Computed values

With vdW-DF-cx, we obtain for NiO<sub>2</sub> [P6<sub>3</sub>mc] (remark: doubtful: it relaxed to a cell whose proportions differ from the given one's by over 8%) a lowest optical phonon at the zone centre (negative if imaginary) of 46.33 cm⁻¹.
Calculations on LaHBrI [R3m] (at 1.5 GPa) with rVV10 yield a lowest optical phonon at the zone centre (negative if imaginary) of 83.68 cm⁻¹.
With vdW-DF-cx, we obtain for MgHg<sub>3</sub>S<sub>4</sub> [P3m1] a lowest optical phonon at the zone centre (negative if imaginary) of 17.64 cm⁻¹.
Calculations on CeCuGe [P6<sub>3</sub>/mmc] (ε<sub>biax</sub> = +0.8% in the (0001) plane) with PET-OMat-S (machine-learned potential) yield a lowest optical phonon at the zone centre (negative if imaginary) of 53.33 cm⁻¹.
Calculations on V3MoN4 [P-6m2] with PET-OMAD-S (machine-learned potential) yield a lowest optical phonon at the zone centre (negative if imaginary) of 267.0 cm⁻¹.
With SevenNet-l3i5 (machine-learned potential), we obtain for CdHe<sub>2</sub>HfF<sub>6</sub> [Fm-3m] a lowest optical phonon at the zone centre (negative if imaginary) of -168.3 cm⁻¹.
With DFT-PBEsol, we obtain for NiCu3In2 [P-3m1] (+2.4% biaxial strain in the (10-10) plane, other dimensions held) a lowest optical phonon at the zone centre (negative if imaginary) of 60.38 cm⁻¹.
Calculations on Zn<sub>5</sub>Se<sub>4</sub>Te [I-4m2] (ε<sub>biax</sub> = -2% in the (100) plane) with DFT-PBEsol yield a lowest optical phonon at the zone centre (negative if imaginary) of 44.54 cm⁻¹.